Simulation summary

Na3AgS2 (space group Ibam) by r2SCAN+rVV10 => net magnetic moment μ 0.00 Bohr magnetons per atom
VNb3S6 (space group P6_322) by r²SCAN => volume 17.8 Å3/atom
MnNi2LiO4 (space group P2/c) by r2SCAN+U => theoretical direct band gap 0.70 eV
IrNaS2 (space group P-3m1) by r²SCAN => mass per unit volume 6.46 g/cm^3, energy above the convex hull of competing phases -68 meV per atom, cohesive energy 4.39 eV atom⁻¹
CaCoO(AsO4) (space group P-1), no spin by r²SCAN => volume 11.1 Å3/atom
TiK2TeO6 (space group R3) by GGA-PBE => net magnetic moment μ 0.00 Bohr magnetons per atom
TaSnF7 (space group P2_1) by r2SCAN+rVV10 => volume 14.6 Å3/atom
Ir4Ba2B (space group Imm2), spin polarization neglected by r²SCAN => incompressibility 125 GPa
OH2Cl2 (space group Cm) by rev-vdW-DF2 => volume 15.8 Å3/atom
TiNiAl (space group Cmcm) by r²SCAN => volume 13.8 Å3/atom
barium hexafluorosilicate (BaSiF6) (space group R-3m) by r²SCAN => incompressibility 63 GPa
BaLaMgScTe5 (space group Cmc21) by HSE06, on r2SCAN's cells => HSE06 hydrostatic gap deformation potential ∂Eg/∂ln V 1.66 eV, HSE06 gap pressure coefficient ∂Eg/∂p -40.9 meV per GPa
Zr3Si2B4 (space group Cmmm) by GGA-PBE => net magnetic moment μ 0.00 Bohr magnetons per atom
Ni9MnLa2 (space group Cmmm) by r²SCAN => volume 14.3 Å3/atom
Na2C2O4 (space group P-1) by HSE => static εr 5.0
V2La2O3Te2 (space group I4/mmm), double counting: following, kelvin: 600 by PBEsol+DMFT at 600 K => magnetic-ion share of the DOS at whichever edge of that gap has the smaller share 78 %
ScCN2Br (space group Pmma) by r²SCAN => volume 18.2 Å3/atom
BiCaK (space group P6_3/mmc) by r2SCAN+rVV10 => mass per unit volume 4.82 g/cm^3, cohesive energy 2.72 eV atom⁻¹
iron(III) tellurite (Fe2(TeO3)3) (space group P6_3/m) by r2SCAN+U => volume 15.4 Å3/atom
VSi2O6 (space group C2/m) by r2SCAN+rVV10 => mass per unit volume 3.11 g/cm^3, energy above the convex hull of competing phases 46 meV per atom, cohesive energy 6.40 eV atom⁻¹
FeGa2O4 (space group P21/m) by r2SCAN+U => formation energy per atom -1.92 eV atom⁻¹
BaAgTeF (space group P4/nmm) by r2SCANh => theoretical bandgap energy 2.61 eV
wolframite-type iron vanadate (space group P2/c) by r2SCAN+U => mass per unit volume 4.76 g/cm^3 [measured: FeVO4 (P-1): density 3.6 g/cm³]
LiNi2N (space group P4/mmm) by r²SCAN => mass per unit volume 4.33 g/cm^3, energy above the convex hull of competing phases 92 meV per atom, cohesive energy 4.05 eV atom⁻¹, Fermi-level density of states 0.39 per eV per atom
V7O3 (space group C2/m), spin polarization neglected by r²SCAN => mass per unit volume 6.37 g/cm^3, cohesive energy 5.46 eV atom⁻¹, Fermi-level density of states 0.606 per eV per atom
FeCaSiO5 (space group C2/c) by r²SCAN => volume 11.0 Å3/atom
MnLi2Se2 (space group Pmn2_1) by r2SCAN+rVV10 => formation energy per atom -1.19 eV atom⁻¹
HfRb2Br6 (space group Fm-3m) by GGA-PBE => formation energy per atom -1.65 eV atom⁻¹
Ti2Ge3O10 (space group P1) by r²SCAN => formation energy per atom -2.39 eV atom⁻¹
SrLi2As2 (space group P2_1/m) by HSEsol => theoretical bandgap energy 0.00 eV
Ni4Ta5As4 (space group I4/m) by r²SCAN => incompressibility 212 GPa
Mn2SiN3 (space group Cc) by r²SCAN => net magnetic moment μ 0.03 Bohr magnetons per atom